HSE run on monoclinic ZrO2, Ta_Zr-H_i pair, charge +1, spin 1/2, about C1 symmetry, nucleus: Ta with 7 O at 2.06 to 2.20 Å and 1 H at 2.36 Å, part of the defect and with the most spin (remark: transition-metal guests' couplings missed their lab check; this charge is never the stable one; much of the isotropic part may be the PAW potential's error; the PAW potential made test molecules' isotropic parts too large; the orbital term is left out, and may be large; the isotropic part lacks core polarization; in a test radical the isotropic part was over 25% off the all-electron value) finished: smallest-magnitude principal value of the ¹⁸¹Ta hyperfine coupling tensor = -357 MHz, intermediate-magnitude principal value of the ¹⁸¹Ta hyperfine coupling tensor = -409 MHz, ¹⁸¹Ta hyperfine tensor principal value of largest magnitude = -583 MHz